Calculated properties

r2SCAN run on B-Nb2O5 (space group C2/c), Ag on Nb's site finished: nearest-neighbour Ag–O distance, charge state +6 = 1.96 Å, Ag off-site displacement, q = +6 = 0.12 Å, nearest-neighbour Ag–O distance, charge state +5 = 1.98 Å, Ag off-site displacement, q = +5 = 0.19 Å, nearest-neighbour Ag–O distance, charge state +3 = 1.97 Å, Ag off-site displacement, q = +3 = 0.29 Å